Simulation summary

* bare Cu(111) versus amorphous SiO2 with 4.1 OH per nm², initial uptake of bis(cyclopentadienyl)cobalt after the inhibitor bis(dimethylamino)dimethylsilane (100 Pa; a full layer wherever it stays), precursor at 10 Pa: transition-state theory on optB88-vdW//r2SCAN+rVV10 (no better than guessing on published processes) (remark: r2SCAN+rVV10 missed its lab check on sticking probabilities; first steps on ideal surfaces, not a film's selectivity; one patch of a glass that a learned potential made; the slab has a lower form; this approach missed its lab check on selectivity; uptake on Cu(111) may be too high; uptake on SiO2 may be too high) log10 of the uptake rate on Cu(111) over that on SiO2 (150 °C) 19.3, log10 of the uptake rate on Cu(111) over that on SiO2 (250 °C) 15.6, log10 of the uptake rate on Cu(111) over that on SiO2 (350 °C) 13.0